{"compound": "CoNi₆W", "space_group": "P4/mmm, #123", "method": "PET-OMat-S (machine-learned potential)", "lowest ω_opt(Γ) (< 0 if imaginary) [cm-1]": 134.4}
{"compound": "LuO₃Y", "space_group": "R3̄c, #167", "method": "DFT-PBEsol", "lowest ω_opt(Γ) (< 0 if imaginary) [cm-1]": -199.6}
{"compound": "SnZn5S3TeSe2", "space_group": "Cm", "method": "PET-OMat-S (machine-learned potential)", "lowest ω_opt(Γ) (< 0 if imaginary) [cm-1]": 25.14}
{"compound": "Al₅GaNi₆", "space_group": "Cmmm, #65", "method": "DFT-PBEsol", "lowest ω_opt(Γ) (< 0 if imaginary) [cm-1]": 78.98}
{"compound": "GaInLi₂Se₄", "space_group": "I4̄2m, #121", "method": "PET-OMAD-S (machine-learned potential)", "lowest ω_opt(Γ) (< 0 if imaginary) [cm-1]": 42.82}
{"compound": "Ag₂CdCu₂InSc₂", "space_group": "P4̄m2, #115", "method": "PET-MAD-S 1.6 (machine-learned potential)", "lowest ω_opt(Γ) (< 0 if imaginary) [cm-1]": 15.23}
{"compound": "Mo₅Ta₂", "space_group": "C2/m, #12", "method": "EAM (force field)", "lowest ω_opt(Γ) (< 0 if imaginary) [cm-1]": 104.3}
{"compound": "Fe5Ni7", "space_group": "Cmmm", "method": "MACE-MPA-0 (machine-learned potential)", "lowest ω_opt(Γ) (< 0 if imaginary) [cm-1]": 91.88}
{"compound": "Sc3RuIr2In3", "space_group": "P-62m", "method": "PET-OMAD-S (machine-learned potential)", "lowest ω_opt(Γ) (< 0 if imaginary) [cm-1]": 71.00}
{"compound": "Ni2CuAl", "space_group": "P4/mmm", "method": "DFT-PBEsol", "lowest ω_opt(Γ) (< 0 if imaginary) [cm-1]": 185.5}
{"compound": "In₂S₄Sr", "space_group": "I422, #97", "method": "DFT-PBEsol", "lowest ω_opt(Γ) (< 0 if imaginary) [cm-1]": 52.03, "mean clamped-ion dielectric constant": 5.922, "isotropically averaged refractive index n(λ → ∞)": 2.433, "signed birefringence (nε − nω)": 0.318}
{"compound": "AsCaCu", "space_group": "P6̄2m, #189", "method": "PET-MAD-S 1.6 (machine-learned potential)", "lowest ω_opt(Γ) (< 0 if imaginary) [cm-1]": 82.98}
{"compound": "P₂PbPd₇", "space_group": "I4/mmm, #139", "method": "DFT-PBEsol", "lowest ω_opt(Γ) (< 0 if imaginary) [cm-1]": 58.38, "R(589 nm) [%]": 56.37, "refractive index at 589 nm": 2.611, "extinction coefficient at 589 nm": 3.301, "refractive index at 193 nm": 1.510, "extinction coefficient at 193 nm": 1.592}
{"compound": "Mo3Hf2Ta3C8", "space_group": "P2/m", "method": "MACE-MPA-0 (machine-learned potential)", "lowest ω_opt(Γ) (< 0 if imaginary) [cm-1]": -62.53}
{"compound": "Au₂Ca₃Hg₂Sb₄", "space_group": "P3̄m1, #164", "method": "MACE-MPA-0 (machine-learned potential)", "lowest ω_opt(Γ) (< 0 if imaginary) [cm-1]": 16.55}
{"compound": "Ge₂Ni₃SiZr₃", "space_group": "P6̄2m, #189", "method": "DFT-PBEsol", "lowest ω_opt(Γ) (< 0 if imaginary) [cm-1]": 93.79}